Within ωB97M-V/SMD//B3LYP-D4, neutral hydrolysis of the Si–N bond in SiH3-NHSiH3 (a cluster model of H-rich nitride or polysilazane) in aqueous solution (3 additional explicit water molecules, pure water, associative mechanism) (remark: this method missed its lab check; a structure keeps a stray imaginary mode) is found to have an electronic energy of the third transition state relative to the separated reactants (Si-N breaks and Si-O breaks) of 39.6 kJ/mol. Within ωB97M-V/SMD//B3LYP-D4, HF-mediated Si–O bond scission in the SiO2 model cluster SiF3-OSiF3 in water (plus 3 explicit H2O, etchant conc. 1 M, proceeding associatively) (remark: this method missed its lab check; no saddle was found, so a constrained structure stands in for it) is found to have an electronic energy of the third transition state relative to the separated reactants (Si-O breaks and H transfer) of -57.0 kJ/mol.